{"compound": "dried amorphous SiO2, with strained, exposed Si and 1.4 free OH per nm²", "system": "Mo(CO)6 adsorbed, 1.45 nm² cell", "method": "transition-state theory on r²SCAN+rVV10", "remark": "not checked against measurements; one patch of a glass that a learned potential made; the slab has a lower form", "Arrhenius activation energy of molecular desorption at 250 °C [eV]": 0.56, "log10 of the pre-exponential for desorption of the adsorbed molecule without reaction, in s⁻¹, at 250 °C": 17.2, "base-10 logarithm of the rate constant for desorption of the intact molecule in s⁻¹ at 150 °C": 10.5, "base-10 logarithm of the rate constant for desorption of the intact molecule in s⁻¹ at 250 °C": 11.8, "base-10 logarithm of the rate constant for desorption of the intact molecule in s⁻¹ at 350 °C": 12.7}